Simulation summary

Crystal	System	Functional	Remark	Quadrupole coupling C_Q of ¹⁷O [MHz]
amorphous InGaZnO4 with a low mass density of 5.53 g cm⁻³	O atom (bonded to 3 In and 1 Ga; 2.77 Å from the defect) at an O vacancy (charge 0; the missing O was bonded to 2 Ga and 3 Zn; nearest metals Zn at 1.7 Å, Ga at 1.7 Å, Ga at 2.3 Å, Zn at 2.4 Å and Zn at 2.5 Å)	LAK on r2SCAN geometries	such values missed their lab check; a learned potential made the glass	-2.46